Computed values

formula  functional  remark  φBn [eV]  φBp [eV]
PdCoO2/indium phosphide (001) metal-semiconductor junction  r2SCAN with HSE06 band edges  this method failed a lab check: a barrier's change between two contacts on one III–V crystal; this method failed a lab check: a barrier's change between two nitrides or other such compounds on Si or Ge  -0.0834  1.42